Computed values

formula, symmetry, system, theory, remark, result
TaNb5P6, C2, "Sb substituting for P (site 1 of 4), 1 in 18", r2SCAN, -, lattice parameter along the a axis 4.751 Å; lattice constant b 11.50 Å; c-axis length 7.498 Å; avg. dopant–NN distance (6 neighbors) 2.679 Å; relative variation of the volume per atom 1.828 %
rhombohedral SiSbTe3, R-3, "atomically thin sheet, 1 layer", HSE12s, -, VBM depth below vacuum 5.34 eV
orthorhombic Mn2Fe4CoNiPd4, Pmm2, -, HSE06, -, density of states N(E) averaged over approximately EF ± 0.4 eV 0.358 states/eV per atom; spin polarisation near the Fermi level -45.15 %; highest spin magnetic moment among all atomic sites 4.072 μ_B
h-barium titanium oxide, -, "substitutional Cu impurity at the Ti site (site 1 of 2), 1 in 6", HSE06, -, theoretical electronic gap between occupied and empty levels 0.000 eV; M_tot per cell 1 μ_B; highest spin magnetic moment among all atomic sites 1.029 μ_B
orthorhombic barium cobalt tantalum oxide (Ba4CoTaO8), Cmmm, "substitutional K impurity at the Ba site (site 2 of 2), 1 in 12", HSE06, "doubtful: the step to a band edge, which was taken from another method's bands, may not hold here", theoretical largest Eg near the Fermi energy 0.851 eV
tetragonal hafnium titanium silicide (Hf2TiSi2), P4/mbm, "(101) surface, 11.3 Å film", HSE06, -, theoretical E_gap 0.00 eV
tetragonal Fe-Rh-Cu compound Fe3Rh4Cu, P4/mmm, "substitutional Ni impurity at the Cu site, 1 in 4", r2SCAN, -, density of states N(E) averaged over approximately EF ± 0.4 eV 0.467 states/eV per atom; spin polarisation near the Fermi level -45.05 %; M_tot per cell 56.52 μ_B; highest spin magnetic moment among all atomic sites 3.478 μ_B
monoclinic Zr-In compound Zr2In (001), C2/m, 13.8 Å film, r2SCAN, -, workfunction 3.61 eV
rhombohedral Co-Al compound Co2Al3 (10-11), R-3m, 4.7 Å film, HSE06, -, workfunction 4.06 eV
monoclinic NbAsTe, C2/m, -, r2SCAN, -, density of states N(E) averaged over approximately EF ± 0.4 eV 0.569 states/eV per atom
YbHg, Pm-3m, "neutral Hg interstitial, 32-atom cell", optPBE-vdW, doubtful, density of states N(E) averaged over approximately EF ± 0.4 eV 0.505 states/eV per atom
tetragonal Ba-Ca-Au compound Ba2CaAu, P4/mmm, "substitutional Cu impurity at the Au site, 1 in 8", PBEsol, -, density of states N(E) averaged over approximately EF ± 0.4 eV 1.023 states/eV per atom
monoclinic IrAsTe (100), P21/c, 12.4 Å film, PBEsol, -, surface energy 0.85 J/m²
FeBi2, I4/mcm, "(101) surface, 6.5 Å film", HSE12, doubtful: it includes the strain energy of another functional's geometry, surface energy 0.35 J/m²
orthorhombic Lu-Pt compound Lu2Pt, Pnma, -, HSEsol, -, density of states N(E) averaged over approximately EF ± 0.4 eV 0.692 states/eV per atom
orthorhombic rhodium platinum boride (RhPt2B), Pmmn, "(100) surface, 5.6 Å film", SevenNet-l3i5 (machine-learned potential), "doubtful: the cells may differ in a second way, such as a distortion that only some of them made, so their differences needn't come from the stated change", surface energy 1.49 J/m²